Computed values

Calculations on the (10-10) surface plane of Sn2In3RhSr3 [P-62m] (13.3 Å thin film) with PBEsol yield a specific surface energy of 0.71 J/m2.
With HSEsol, we obtain for Y substituting for Ca in Ca2CuO3 [Immm] (10% Y) a N(E) within ~0.4 eV of E_F of 0.119 states/eV per atom.
Calculations on the (010) surface plane of orthorhombic bismuth vanadium tetraoxide (5.9 Å thin film) with r²SCAN yield a specific surface energy of 0.32 J/m2.
With HSE06, we obtain for Cs2N3Br [P4/mbm] a calculated band gap E_g of 5.16 eV.
Calculations on Cd-site Ga (Ga_Cd) in ordered Cd0.25Zn0.75Te [R3m] (site fraction 1/4) with r²SCAN yield a ΔE_sub of 1.18 eV.
Calculations on the (10-10) surface plane of Co5Ir [P-62m] (11.3 Å thin film) with HSE06 yield a magnetic moment per atom of 1.79 Bohr magnetons per atom.
With HSE06, we obtain for Ge substituting for As in LaAsP [P21/c] (25% Ge) a calculated energy of the lowest unoccupied state relative to the highest occupied state of 0.000 eV.
Calculations on a neutral H interstitial in Mo2CSi [P-6m2] (36-atom cell, from the pure elements) with MACE-MPA-0 (machine-learned potential) (remark: doubtful: it relaxed to a cell whose proportions differ from the given one's by over 8%) yield a formation enthalpy of 0.07 eV.
With HSE06, we obtain for a thin film exposing the (001) face of InAgSr3 (thickness ≈ 11 Å, indexed as {110} in the underlying tetragonal cell, Ga substituted for the outermost In) a calculated band gap E_g of 0.00 eV.
With G0W0+BSE, we obtain for AgCuLi10O8 [C2/m] a median of the energy distribution of optical transitions of 7.375 eV.
With r²SCAN+D3(BJ), we obtain for an atomically thin sheet of WSTe [R3m] (layer count 2) (remark: doubtful) a CBM depth below vacuum of 3.07 eV.
Calculations on Y-site W (W_Y) in tetragonal yttrium dicarbide [I4/mmm] (site fraction 1/16) with MS1 (remark: doubtful: it includes the strain energy of another functional's geometry) yield a ΔE_sub of 5.03 eV.
With r²SCAN, we obtain for the (100) surface plane of ZrScMg [I4mm] (8.0 Å thin film) a N(E) within ~0.2 eV of E_F of 0.929 states/eV per atom.
With LDA, we obtain for the (110) surface plane of Nb2Mg2O7 [C2/m] (15.5 Å thin film) a calculated band gap E_g of 2.88 eV.
With PBEsol, we obtain for Br-site Cl (Cl_Br) in vacancy-ordered double perovskite cesium hexabromotellurate(IV) [Fm-3m] (site fraction 1/24) a ΔE_sub of -0.18 eV.
Calculations on the (001) surface of Ti5NbIr6 [Immm] (12.2 Å film) with HSE06 yield a calculated band gap E_g of 0.00 eV.